Formula & Symmetry & Case & Functional & Remark & Electron effective mass [m_e] \\
\hline
CaNaAuGeS$_{4}$ & C2 & biaxial ε$_{∥}$ = -1.5%, (010) plane & hybrid DFT (HSE06) & - & 0.55 \\
C$_{12}$H$_{4}$Cl$_{4}$S$_{4}$ & P2$_{1}$/c & at 3 GPa & r²SCAN+D3(BJ)-ATM & doubtful & 7.46 \\
Sr$_{2}$InBiO$_{2}$Te$_{3}$ & Cm & - & DFT (r2SCAN) & - & 0.43 \\
Ca$_{2}$CN$_{2}$H$_{2}$ & P-3m1 & at the lattice parameters of Sr$_{2}$CN$_{2}$H$_{2}$ & GLLB-SC & - & 0.99 \\
ZnSnO3 & R-3c & - & DFT (r2SCAN) & - & 0.21 \\
Sr$_{3}$Ga$_{3}$Ge$_{2}$TaO$_{14}$ & P321 & - & hybrid DFT (HSE06) & - & 0.44 \\
Be$_{2}$SnSiPAs$_{3}$ & P1 & - & N12 & - & 0.31 \\
C$_{12}$H$_{12}$S$_{4}$ & C2/m & at 4.5 GPa & HISS+SOC & - & 1.22 \\